crystal  case  theory  remark  result
pristine Mo(110)  reaction Hf(NMe2)4 → C8H23HfN4* + H* (by C-H scission; Hf(NMe2)4 = tetrakis(dimethylamido)hafnium) at a full inhibitor layer of 3-hexyne (bound by hexyne → C6H9* + ½ H2; 3.3 per nm²), 1.54 nm² cell  r2SCAN+rVV10  not checked against measurements; a product has no bond to the surface, and might desorb  reaction energy from the separated reactants to the adsorbed products 0.09 eV
SiO2 (amorphous, surface OH: 4.1 nm⁻²)  band of the O-H stretch of OH bonded to Si (2 modes per cell) at the reacting site before the step O-H* + SiHCl3 → O-SiHCl2* + HCl, 1.5 nm² cell  GGA-PBEsol  not checked against measurements; one small patch, and a learned potential made the glass  integrated IR absorption intensity per cell, polarised along the surface normal 67 km/mol
reduced-density amorphous InGaZnO4 (ρ = 4.75 g cm⁻³)  In atom (bonded to 5 O at 2.04 to 2.29 Å), defect-free, quenched sample 7  LAK on r2SCAN geometries  such values missed their lab check, which had only other elements; a learned potential made the glass; the sign means little, as η is near 1  C_Q (e²qQ/h) of ¹¹⁵In 161 MHz
otherwise H-passivated Si(110) surface  reaction AsH2* + H* → AsH* + H2(g) (elimination from an adsorbed fragment; the group's H leaves with the other site's H) at two bonded surface atoms (Si-AsH2 and Si-H), 1.25 nm² cell  r2SCAN+rVV10  its k-points omit Γ, so the gap may be too wide  E_HOMO − E_vac of the slab before the reaction step -5.29 eV; vacuum-referenced LUMO level of the slab prior to the reaction -3.23 eV
pristine Ru(0001)  band of the O-C stretch of CH3 bonded to O (mixed with the skeletal bend at Ru bonded to O and 9 Ru; one mode per cell) at the reacting site before the step OMe* + H* → MeOH (earlier: MeOH dissociates at a bond to H), 1.0 nm² cell  GGA-PBEsol  such values missed their lab check in r2SCAN+rVV10  harmonic vibrational frequency 1008 cm-1